TASK predicts that an O vacancy near the interface of nitrided SiO2 on 4H-SiC(11-20) (0.6 Å into the amorphous SiO2 from interface 1, at a site bonded to 2 Si) (remark: one site in one model; a metastable level in HSE06; the defect moves or rebonds away from this site; the same calculation in HSE06 missed its lab check) has a defect level (-1/-2) above E_V of 4H-SiC of 2.85 eV.

HISS gives substitutional C on the Si site near the Al2O3/4H-SiC(0001) interface (Al2O3 on Si-face 4H-SiC(0001), interface 1, 3.4 Å deep in the 4H-SiC, site with 4 C neighbours) (remark: one site in one model; a metastable level in HSE06; the same calculation in HSE06 missed its lab check) a defect level (-1/-2) above E_V of 4H-SiC of 3.63 eV.